Calculated properties

rhombohedral SrCaAsI (#160) / r²SCAN + spin-orbit coupling / valence spin splitting: 0.00 meV / conduction spin splitting: 0.00 meV